According to r²SCAN, Y2Ni6AlTl3 (C2/m) (+2% biaxial strain in the (100) plane) has a cell length a of 10.09 Å, a lattice parameter b of 8.529 Å, a cell length c of 5.748 Å, a ρ_calc of 9.357 g/cm^3, a nearest-neighbor distance averaged over all atoms of 2.542 Å and a minimum first-shell distance around Tl of 2.556 Å. According to WC, Al2NiPt2Ru3 (P4/mmm) (+5.4% shear deformation between [001] and [110]) has a D(E) averaged from about 0.2 eV below to about 0.2 eV above E_F of 0.954 states/eV per atom. At the SevenNet-0+D3(BJ) (machine-learned potential) level, LLF (P2/c) shows a Hill-averaged shear modulus G_H of 20.12 GPa, a Hill-averaged Young's modulus of 56.21 GPa, a relative energy vs. the I41/a polymorph of 21.76 meV per atom, a ν_H of 0.397, a longitudinal sound velocity v_l (polycrystalline) of 4.313 km s⁻¹ and a polycrystalline transverse sound velocity of 1.782 km s⁻¹. At the r²SCAN level, FeMnNi2Pt2 (P2) shows a magnetic moment per atom of 0.00 μ_B/atom. At the PBEsol level, C2FeSc (Amm2) shows a cell length a of 3.190 Å, a lattice parameter b of 4.460 Å, a cell length c of 5.776 Å, a ρ_calc of 5.045 g/cm^3, a nearest-neighbor distance averaged over all atoms of 1.774 Å and a minimum first-shell distance around Sc of 2.434 Å. According to PET-OMat-S (machine-learned potential), AlAs2GaN4 (I-4) (remark: without LO-TO splitting) has a highest phonon wavenumber at q = 0 (without LO–TO splitting) of 619 cm-1. At the HSE06+D3 level, HfS3 (Cmcm) shows a maximum first-shell bond length around sulfur of 2.693 Å. At the LDA level, Au4Ti (I4/m) (remark: doubtful: the average over energy may be far from the value at the Fermi level itself, and can even change the other way) shows a D(E) averaged from about 0.2 eV below to about 0.2 eV above E_F of 0.709 states/eV per atom. According to r²SCAN, Ag2CoCuIn2 (P3m1) has a D(E) averaged from about 0.2 eV below to about 0.2 eV above E_F of 0.285 states/eV per atom, a spin polarisation near the Fermi level of -19.74 % and a largest atomic spin magnetic moment of 1.859 μ_B. According to HISS, CoNi4Pd3 (I4/mmm) has a magnetic moment per atom of 0.78 μ_B/atom. According to PET-OMAD-S (machine-learned potential), Ga8P3Sb5 (P3m1) has a lowest Γ-point phonon frequency excluding acoustic modes (imaginary reported as negative) of 24.09 cm-1. According to DD-r2SCANH, C18H12N4 (P-1) (under biaxial strain of +1.5% in the (001) plane) has a calculated band-gap energy of 3.33 eV. According to r2SCAN+rVV10, AlCr2O6Y (R3) (R3-type order, 50% pairs of dissimilar atoms) (remark: not the ground state) has a magnetic moment per atom of 0.60 μ_B/atom. At the PET-OMat-S (machine-learned potential) level, L12-ordered CoPt3 (under biaxial strain of +1% in the (110) plane) shows an elastic strain energy of 3.146 meV per atom and a mean in-plane stress σ_∥ (positive = tensile) of 3.434 GPa. According to r²SCAN, CdCu2In2Se5 (Cm) has a cell length a of 21.65 Å, a lattice parameter b of 4.162 Å, a cell length c of 5.855 Å, a ρ_calc of 5.648 g/cm^3, a nearest-neighbor distance averaged over all atoms of 2.477 Å and a β angle of the conventional unit cell of 105.6 °. At the PBEsol level, Co4In5Mn (P4/mmm) shows an E_form of 0.12 eV atom⁻¹.